crystal, space group, theory, result
SrCu2P2, I4/mmm, r²SCAN, crystallographic density D_x 5.53 g cm⁻³; formation energy ΔE_cp relative to the most competing phases 23 meV atom⁻¹; E_coh 3.91 eV atom⁻¹; density of states at the Fermi level 0.21 per eV per atom
hexagonal yttrium aluminum carbide (YAl2C2), "P63/mmc, #194", r²SCAN, crystallographic density D_x 4.30 g cm⁻³; E_coh 5.74 eV atom⁻¹; density of states at the Fermi level 0.181 per eV per atom
monoclinic lithium barium aluminum sulfide (LiBa2AlS4), "P21/m, #11", r²SCAN+rVV10, crystallographic density D_x 3.69 g cm⁻³; formation energy ΔE_cp relative to the most competing phases -16 meV atom⁻¹; E_coh 4.77 eV atom⁻¹
CaNi3Zn2, P6/mmm, r²SCAN, crystallographic density D_x 6.57 g cm⁻³; formation energy ΔE_cp relative to the most competing phases -13 meV atom⁻¹; E_coh 3.42 eV atom⁻¹; density of states at the Fermi level 0.59 per eV per atom
rhombohedral yttrium zinc gallium oxide (YZnGaO4), "R3m, #160", r²SCAN, crystallographic density D_x 5.56 g cm⁻³; formation energy ΔE_cp relative to the most competing phases 57 meV atom⁻¹; E_coh 5.40 eV atom⁻¹
rhombohedral IrTe6Cl3, "R-3c, #167", r²SCAN+D4, crystallographic density D_x 6.00 g cm⁻³; formation energy ΔE_cp relative to the most competing phases -19 meV atom⁻¹
monoclinic lead iron vanadium oxide (Pb2FeVO6), "Pm, #6", r²SCAN+U, crystallographic density D_x 7.65 g cm⁻³
RhSi2P2, P21/c, r²SCAN, crystallographic density D_x 4.59 g cm⁻³; formation energy ΔE_cp relative to the most competing phases 162 meV atom⁻¹; E_coh 4.68 eV atom⁻¹; density of states at the Fermi level 0.15 per eV per atom
hexagonal intermetallic SrPd3Zn2, "P6/mmm, #191", PBEsol, crystallographic density D_x 8.34 g cm⁻³; density of states at the Fermi level 0.28 per eV per atom
orthorhombic holmium rhodium germanide (Ho3Rh2Ge3), "Cmcm, #63", r²SCAN+rVV10, crystallographic density D_x 9.84 g cm⁻³; formation energy ΔE_cp relative to the most competing phases 7 meV atom⁻¹; density of states at the Fermi level 0.39 per eV per atom
orthorhombic lanthanum cobalt nitride (La3CoN), "Pnma, #62", r²SCAN, crystallographic density D_x 6.90 g cm⁻³; E_coh 4.86 eV atom⁻¹; density of states at the Fermi level 0.462 per eV per atom
Heusler Ru2TaGa, "Fm-3m, #225", r²SCAN+rVV10, crystallographic density D_x 13.03 g cm⁻³; E_coh 6.85 eV atom⁻¹; density of states at the Fermi level 0.017 per eV per atom